Simulation summary

Formula, Space group, Functional, ħω_max [meV]
LaPdTl, P-62m, DFT-r2SCAN, 18
Zr₃C, R3̄m, DFT-r2SCAN, 72